DFT results

Calculations on the reaction EtOH → OEt* + H* (by O-H scission; EtOH = ethanol) on clean W(110) surface (lateral cell area 1.13 nm², under 10 Pa of gas) with transition-state theory on rev-vdW-DF2//r²SCAN+rVV10 (remark: this method missed its lab check on sticking probabilities) yield a base-10 logarithm of the per-site net rate in s⁻¹ at 150 °C, assuming no competing reactions of 4.6, a base-10 logarithm of the per-site net rate in s⁻¹ at 250 °C, assuming no competing reactions of 4.5, a base-10 logarithm of the per-site net rate in s⁻¹ at 350 °C, assuming no competing reactions of 4.5 and a base-10 logarithm of the per-site net rate in s⁻¹ at 450 °C, assuming no competing reactions of 4.4.
Calculations on the reaction [CH3O3S]* + HfCp(NMe2)3 → NMe2* + [CH3O3S]Hf(C5H5)(NMe2)2 (HfCp(NMe2)3 = (cyclopentadienyl)tris(dimethylamido)hafnium) at a full inhibitor layer of methanesulfonic acid (bound by MeSO3H + OH* → CH3SO3* + H2O; 3.4 per nm²), less one molecule per cell, on amorphous SiO2 surface with an OH density of 4.1 nm⁻² (lateral cell area 1.45 nm², under 10 Pa of gas) with transition-state theory on r²SCAN+rVV10 (remark: not checked against measurements; one patch of a glass that a learned potential made; the slab has a lower form; with estimated vibrations) yield a base-10 logarithm of the per-site net rate in s⁻¹ at 150 °C, assuming no competing reactions of -7.5, a base-10 logarithm of the per-site net rate in s⁻¹ at 250 °C, assuming no competing reactions of -7.3 and a base-10 logarithm of the per-site net rate in s⁻¹ at 350 °C, assuming no competing reactions of -7.2.